Q: What does r²SCAN+rVV10 give for the reaction Cl* → Cl(g) (desorption of a radical) at a surface Si atom at a step's edge on otherwise H-covered 4H-SiC(000-1) with bilayer steps (a neighbouring Si bears H, 2.62 nm² cell) (remark: not checked against measurements)?
A: The E_desorption is 4.85 eV.

Task: estimate the ωB97M-V/SMD//B3LYP-D4 with no outer waters result for [Ru(NO₃)₂(H₂O)₄]⁺(aq) (octahedral, doublet, ligand bound by 2 O; ligand, in any protonation state: nitrate).
Answer: HOMO energy level (E_HOMO) -10.319 eV, E(LUMO) (may correspond to a diffuse state) -1.771 eV, ΔE_solv (continuum model) -417.8 kJ/mol and μ about the COM 21.08 D